| formula | symmetry | case | method | remark | result |
|---|---|---|---|---|---|
| PtNi2 | I41/amd | (001) surface, 5.5 Å film | PBEsol+SOC | - | magnetic moment 0.6 μB/atom |
| (010) Zr₅C₄N surface | Immm | 9.3 Å slab | r2SCAN meta-GGA | - | work function 3.4 eV |
| (100) ScGe₂ surface | Cmcm | 5.8 Å slab | HISS | - | work function 4.1 eV |
| (101̄0) Y₃IrPd₂Al₃ surface | P6̄2m | 6.0 Å slab | r²SCAN+SOC | - | work function 2.9 eV |
| Mo7WCr | Fmm2 | - | HISS | doubtful: it includes the strain energy of another functional's geometry | energy of mixing from Mo8Cr and W8Cr in the I4/mmm structure -3.525 meV/atom |
| TiAl₂ | I4/mmm | Hg incorporated on the Al sublattice (Hg_Al), substituted fraction x = 1/18 | GGA-PBEsol | - | density of states within about 0.4 eV of the Fermi level 0.652 states/eV per atom |
| (110) Pt₂Ni₃Al₅ surface | P4/mmm | 8.3 Å slab | r2SCAN meta-GGA | - | surface energy 1.4 J/m2 |
| K₃YB₂O₆ | Pnnm | S incorporated on the O sublattice (S_O) (site 2 of 2), substituted fraction x = 1/24 | GGA-PBEsol | - | theoretical widest gap near the Fermi level 3.135 eV; theoretical gap between filled and empty levels 3.135 eV |
| wurtzite-stannite Ag₂ZnGeS₄ | - | - | GGA-PBEsol | - | bulk modulus 68 GPa |
| MnS₆F₂ | C2/m | sheet, 2L | rVV10 | not the ground state | magnetic moment 0.6 μB/atom |
| LaZnSi | P6₃/mmc | In incorporated on the Zn sublattice (In_Zn), substituted fraction x = 1/12 | AM05 | doubtful: it includes the strain energy of another functional's geometry | substitution energy 0.3 eV |
| SrAgBi | F4̄3m | - | DFT-LDA | - | theoretical band gap 0.0 eV |